## the reactant complex of the gas-phase ligand exchange Ta(CH3)3Cl2 + SiH2Cl2 → Ta(CH3)2Cl3 + SiH2ClCH3, singlet
ωB97X-D3(BJ) results
Si–C distance (bond formed in the reaction): 4.13 Å
Si-C MBO (bond formed on reaction): 0.00

## the intermediate in the aqueous oxidation of the Si-C bond of Si(OH)3-CH2SiH3 (a cluster model of SiC or SiCO) by H2O2 with F⁻, 3 further explicit waters, etchant at 1 mol/L, its parts already together, multistep oxidation; at this point: adduct
B3LYP-D4/C-PCM results
Si–C distance to the leaving group: 1.879 Å